Simulation summary

When interstitial O in amorphous InGaZnO4 (cooled at 270 K/ps) (charge -2, as an oxide ion, with O bonded to Ga at 1.89 Å, Ga at 1.93 Å, Ga at 1.98 Å) is calculated with r2SCAN meta-GGA (remark: a learned potential made the glass), the wavenumber of the highest harmonic normal mode of the defect in a frozen host is 622 cm⁻¹ and the Bader effective charge of that O is -1.34 e.